Computed values

Q: What does HSE06 give for a neutral missing magnesium atom in orthorhombic Zr$_{3}$Mg in Pmmn (32-atom cell, Mg-rich growth conditions) (remark: doubtful: it includes the strain energy of another functional's geometry)?
A: The formation energy is 2.86 eV.